Simulation summary

compound  symmetry  system  functional  ionisation energy [eV]  lab value
(101̄1) CaAl2Si2-type BaCd₂As₂ surface  P3̄m1, trigonal  10.6 Å film  DFT (PBE)  3.69  -
MgO (magnesium oxide)  -  (1 1 0)-oriented surface, 9.0 Å film  hybrid DFT (HSE06)  5.56  MgO (Fm-3m): ionisation energy = 6.7 eV (MIES)
(1 0 0) orthorhombic magnesium germanium nitride surface  Pna2₁, orthorhombic  5.5 Å film  DFT (PBEsol)  4.98  -
CdSb (cadmium antimonide)  Pbca, orthorhombic  (0 0 1)-oriented surface, 13.1 Å film  PBE+D3(BJ)  4.43  -